{"compound": "(10-10)-oriented RuIr3 surface", "space_group": "P6_3/mmc", "system": "9.4 Å film", "method": "DFT-LDA", "remark": "doubtful: it includes the strain energy of another functional's geometry", "surface energy σ [J m-2]": 3.1}
{"compound": "La3RuIn", "space_group": "R3c", "method": "MS1", "DOS within ~0.4 eV of EF [states/eV per atom]": 0.771}
{"compound": "Y3Pd2In3", "space_group": "P31m", "method": "r²SCAN", "a-axis length [angstrom]": 7.640, "c lattice constant [angstrom]": 3.699}
{"compound": "(110)-oriented Rb2TaF2Br4 surface", "space_group": "C2/m", "system": "11.9 Å film", "method": "r²SCAN", "average nearest-neighbor distance [angstrom]": 2.470, "z_max − z_min of the slab's atomic positions [angstrom]": 9.612, "minimum atomic pair distance r_min [angstrom]": 1.915}
{"compound": "FrPbF3", "space_group": "R3c", "method": "HSE", "computed largest gap near EF [eV]": 4.446, "computed E_LUMO − E_HOMO [eV]": 4.446}
{"compound": "(010)-oriented RbTlCdSe2 surface", "space_group": "C2/m", "system": "8.8 Å film", "method": "r²SCAN", "VBM depth below vacuum [eV]": 4.3}
{"compound": "Cs2WOBr2Cl3", "space_group": "Fmm2", "method": "DFT-LDA", "remark": "doubtful: the average over energy may be far from the value at the Fermi level itself, and can even change the other way", "DOS within ~0.4 eV of EF [states/eV per atom]": 0.283}
{"compound": "PtV2S6", "space_group": "C2/m", "method": "DFT-LDA", "remark": "doubtful: it includes the strain energy of another functional's geometry", "ΔHf [eV per atom]": -0.8}
{"compound": "(10-11)-oriented Ta3Nb4Co6 surface", "space_group": "R-3m", "system": "12.6 Å film", "method": "HSE", "DOS within ~0.2 eV of EF [states/eV per atom]": 0.751}
{"compound": "HfWSi", "space_group": "Pnma", "system": "neutral Hf vacancy, 24-atom cell, from the pure elements", "method": "r2SCAN+SOC", "remark": "doubtful: it includes the strain energy of another functional's geometry", "E_form [eV]": 4.1}
{"compound": "Hf2VS4Te2", "space_group": "C2/m", "method": "rev-vdW-DF2", "ΔHf [eV per atom]": -1.1}
{"compound": "Mo3S3Br", "space_group": "R-3", "system": "neutral vacant molybdenum site (Va_{Mo}), 28-atom cell, from the pure elements", "method": "HSE", "remark": "doubtful: it includes the strain energy of another functional's geometry", "E_form [eV]": 2.3}
{"compound": "(001)-oriented Co2Cu2Al surface", "space_group": "I4/mmm", "system": "21.3 Å film", "method": "GGA-PBEsol", "average nearest-neighbor distance [angstrom]": 2.431, "z_max − z_min of the slab's atomic positions [angstrom]": 19.89, "minimum atomic pair distance r_min [angstrom]": 2.429}
{"compound": "Fr3MnO4", "space_group": "Imm2", "system": "nitrogen substituting for oxygen (N_{O}) (6-fold site), 1 in 16", "method": "N12", "cell spin magnetic moment [Bohr magnetons]": 7, "largest local magnetic moment (spin contribution) [Bohr magnetons]": 1.507}
{"compound": "Ba3Ta2O7", "space_group": "I4/mmm", "method": "SevenNet-0 (machine-learned potential)", "polycrystalline shear modulus in the Voigt-Reuss-Hill approximation [GPa]": 49.77, "polycrystalline Young's modulus (Hill) [GPa]": 129.3, "C11 [GPa]": 212.8, "C12 [GPa]": 57.20, "C13 [GPa]": 66.77, "C33 [GPa]": 163.1}
{"compound": "ordered Hf0.75Zr0.25O2", "space_group": "Amm2", "system": "neutral vacant oxygen site (Va_{O}) (site 5 of 6), 24-atom cell, from the pure elements", "method": "r2SCAN+rVV10", "E_form [eV]": 6.7}
{"compound": "(001)-oriented Hf6Fe5Ni surface", "space_group": "Immm", "system": "6.6 Å film", "method": "mBEEF", "remark": "doubtful: it includes the strain energy of another functional's geometry", "surface energy σ [J m-2]": 2.2}
{"compound": "Ag4SnBi", "space_group": "F-43m", "system": "neutral vacant tin site (Va_{Sn}), 24-atom cell", "method": "r2SCAN+SOC", "DOS within ~0.4 eV of EF [states/eV per atom]": 0.342}
{"compound": "SnSSe", "system": "antimony substituting for sulfur (Sb_{S}) in a sheet, 1 in 12", "method": "HSE12", "remark": "doubtful", "VBM depth below vacuum [eV]": 6.5}
{"compound": "CdZn4SeTe4", "space_group": "Imm2", "system": "(100) surface, 6.4 Å film", "method": "rev-vdW-DF2", "conduction band minimum below the vacuum level [eV]": 3.6}
{"compound": "MnAu3", "system": "(0001) film, about 9 Å thick, with Pt for the outermost Au", "method": "GGA-PBEsol", "remark": "doubtful", "DOS within ~0.2 eV of EF [states/eV per atom]": 0.403, "electron spin polarization in an energy window around EF [%]": 12.53}
{"compound": "(100)-oriented Sr2InSn surface", "space_group": "P2_1/m", "system": "12.5 Å film", "method": "MACE-MPA-0 (machine-learned potential)", "surface energy σ [J m-2]": 0.6}
{"compound": "(110)-oriented MoIr2Al surface", "space_group": "P4/mmm", "system": "6.0 Å film", "method": "HISS", "E_vac − EF [eV]": 4.8}
{"compound": "RhPdAs", "space_group": "P4/nmm", "method": "GGA-PBEsol", "cell volume per atom [Å³ per atom]": 15}